{"compound": "wurtzite cadmium(II) selenide", "system": "La atom occupying a Cd lattice site, in the growth that favours it most, with chemical potentials relative to the elements of -3.69 eV for La and 0 eV for Cd", "method": "r2SCAN+rVV10 with HSE06 band edges + a hydrogenic model with r2SCAN's band mass", "remark": "not checked against measurements", "defect formation energy of the 0 charge state for E_F at the valence band edge [eV]": 1.41}
{"compound": "Co_Al substitution at the Σ3 (111)[11̄0] STGB in CsCl-type NiAl", "system": "3.52 solute atoms per nm²", "method": "r2SCAN meta-GGA", "min. Co-Ni interatomic distance, d_min [Å]": 2.33, "min. Co-Al interatomic distance, d_min [Å]": 2.80, "Bader charge q_B of the Co impurity [e]": 0.13, "increase in normal expansion over the pure, solute-free grain boundary [Å]": -0.01, "Co dopant magnetic moment [μB]": 1.93}
{"compound": "the gas-phase ion-pair formation e⁻ + SiFClBr → SiClBr⁺ + F⁻ + e⁻", "method": "CCSD(T)//ωB97X-D3(BJ)", "remark": "not checked against measurements", "0 K thermochemical threshold energy [eV]": 10.72}
{"compound": "isolated neutral Ga–Mo diatomic system", "system": "lowest electronic state found", "method": "scalar-relativistic r2SCAN", "energy of the highest occupied orbital at an internuclear distance of 1.3 Å [eV]": -4.27, "energy of the highest occupied orbital at an internuclear distance of 1.4 Å [eV]": -4.38, "energy of the highest occupied orbital at an internuclear distance of 1.5 Å [eV]": -4.52, "energy of the highest occupied orbital at an internuclear distance of 1.6 Å [eV]": -4.38, "energy of the highest occupied orbital at an internuclear distance of 1.8 Å [eV]": -4.02, "energy of the highest occupied orbital at an internuclear distance of 2 Å [eV]": -4.21}
{"compound": "amorphous SiO₂ with 4.1 OH/nm²", "system": "reaction [C11H19O2]* + Hf(NMe2)4 → NMe2* + [C11H19O2]Hf(NMe2)3 (Hf(NMe2)4 = tetrakis(dimethylamido)hafnium) at a full inhibitor layer of 2,2,6,6-tetramethyl-3,5-heptanedione (enol) (bound by Hthd + OH* → C11H19O2* + H2O; 1.4 per nm²), 1.45 nm² cell", "method": "r2SCAN+rVV10", "remark": "one patch of a glass that a learned potential made; the reference layer relaxed to a lower form; the slab has a lower form", "transition-state Bader charge of the reacting Si atom [e]": 3.30, "transition-state Bader charge of the reacting O atom [e]": -1.46, "transition-state Bader charge of the reacting Hf atom [e]": 2.50, "transition-state Bader charge of the reacting N atom [e]": -1.19}
{"compound": "low-density amorphous InGaZnO₄ (4.75 g/cm³)", "system": "O atom (bonded to 1 Ga and 2 Zn; 3.96 Å from the defect) at an O vacancy holding one H (charge +1; as H on metal; the missing O was bonded to 2 Ga and 1 Zn; nearest metals Zn at 2.0 Å, Ga at 2.5 Å, Ga at 3.3 Å, In at 3.6 Å and In at 3.7 Å)", "method": "r2SCAN meta-GGA", "remark": "such values missed their lab check; a learned potential made the glass; includes a lasting rearrangement of the glass", "¹⁷O quadrupolar coupling constant C_Q [MHz]": 4.92, "electric field gradient asymmetry parameter": 0.83}
{"compound": "zinc-blende GaP", "space_group": "F-43m", "system": "Sn on Ga's site, charge +1, no free-carrier scattering", "method": "PBEsol (partly with r2SCAN force constants) + T-matrix and Boltzmann transport", "remark": "the same calculation in r2SCAN missed its lab check on dopants that give free carriers; the defect's scattering is probably a little low", "phononic thermal conductivity at 300 K with 1 × 10¹⁷ defects per cubic centimeter [W m-1 K-1]": 96.8, "κ_lat(300 K) at a defect concentration of 1×10¹⁸ cm⁻³ [W m-1 K-1]": 95.5, "300 K lattice thermal conductivity at a defect density of 1E19 cm-3 [W m-1 K-1]": 85.5, "phonon thermal conductivity at 300 K and a defect density of 1 × 10²⁰ cm⁻³ [W m-1 K-1]": 54.4, "κ_lat(300 K) at a defect concentration of 1×10²¹ cm⁻³ [W m-1 K-1]": 24.6}
{"compound": "vacant O site near the boundary between non-crystalline HfO₂ and non-crystalline InGaZnO₄", "system": "0.9 Å into the amorphous InGaZnO4 from interface 2, at a site bonded to 2 Ga + 1 Hf", "method": "r2SCAN meta-GGA", "remark": "one site in one model; shallow levels aren't counted; a nearby site is lower; a lower state of another sort isn't counted; a lower structure may be missing", "thermodynamically stable charge state for all Fermi levels in the gap of amorphous InGaZnO₄ [e]": 2}
{"compound": "AlF₂I on the Al-terminated (110) surface of Al₃Ta", "method": "optB88-vdW//rev-vdW-DF2", "remark": "the same calculation in rev-vdW-DF2 missed its lab check on binding energies", "harmonic Gibbs free energy of adsorption at 10 Pa and 200 °C [eV]": -1.17, "harmonic Gibbs free energy of adsorption at 10 Pa and 300 °C [eV]": -0.89, "harmonic Gibbs free energy of adsorption at 10 Pa and 400 °C [eV]": -0.62}
{"compound": "InAs (F-43m) with 6.25% of the As atoms replaced by Se (1.1×10²¹ cm⁻³)", "system": "periodic array of neutral dopants, at the undoped r2SCAN+rVV10 lattice", "method": "r2SCAN meta-GGA", "remark": "not checked against measurements", "shift of the Fermi level relative to the conduction band edge due to spin-orbit coupling (rigid-band undoped host, same electron count) [eV]": -0.004}
{"compound": "removal of one neutral iodine atom from gaseous SeHI⁻ to leave SeH⁻", "method": "ωB97M-V//ωB97X-D3(BJ)", "remark": "not checked against measurements", "energy change on dissociation at 0 K [eV]": 1.45}
{"compound": "W(110) surface, no adsorbates or surface termination groups", "system": "reaction BCl3 → BCl2* + Cl* (dissociative adsorption), 1.13 nm² cell", "method": "r2SCAN+rVV10", "d(B–Cl) at the TS (bond cleaved) [Å]": 2.22, "minimum possible magnitude of the imaginary frequency at the saddle point [1/cm]": 273}